Computed values

Formula  Method  Remark  Thermochemical reaction threshold ΔE(0 K) [eV]
the gas-phase dissociative ionization e⁻ + InMe2(iPr) → InMe2⁺ + iPr + 2 e⁻  B2GP-PLYP-D3(BJ)//ωB97X-D3(BJ)  not checked against measurements  8.04